Simulation summary

crystal & space group & case & method & width of the defect's emission band at half its height, at 300 K [eV] & defect's Huang-Rhys factor \\
\hline
Sc2S3 & Fddd & As on S's site & the study of a defect (r2SCAN, along one configuration coordinate) & 0.34 & 10.2 \\
CuCdAlS3 & Cm & vanadium substitutional on Al & the study of a defect (r2SCAN, along one configuration coordinate) & 0.35 & 11.0 \\
Li8TaNb7O24 & R3 & Zr on Ta's site & the study of a defect (r2SCAN, along one configuration coordinate) & 0.72 & 23.0 \\
Zn5Te4Se & P3m1 & Cu on Zn's site & the study of a defect (r2SCAN+rVV10, along one configuration coordinate) & 0.25 & 9.2 \\
TiV2O7 & Pa-3 & Mn substitutional on vanadium (Mn_V) & the study of a defect (r2SCAN, along one configuration coordinate) & 0.62 & 8.8 \\
KSO2Br & Pmmn & B on S's site & the study of a defect (r2SCAN+rVV10, along one configuration coordinate) & 0.66 & 36.6 \\
YAl7N8 & Cm & Ca substitutional on Al (CaAl) & the study of a defect (r2SCAN, along one configuration coordinate) & 0.55 & 11.1 \\
beta-Ga2O3 & C2/m & Pd substitutional on Ga (PdGa) & the study of a defect (r2SCAN, along one configuration coordinate) & 0.65 & 18.3 \\
Cu2ZnIn2S5 & Cm & Ni substitutional on In (NiIn) & the study of a defect (r2SCAN, along one configuration coordinate) & 0.30 & 20.6 \\
AgHg2InS4 & Cm & Au substitutional on In (AuIn) & the study of a defect (r2SCAN+rVV10, along one configuration coordinate) & 0.27 & 11.8 \\
V2O5 & C2/m & Sn substitutional on vanadium (Sn_V) & the study of a defect (r2SCAN+rVV10, along one configuration coordinate) & 0.54 & 24.4 \\
CdZn4Te5 & P3m1 & P substitutional on Te (PTe) & the study of a defect (r2SCAN+rVV10, along one configuration coordinate) & 0.19 & 5.1 \\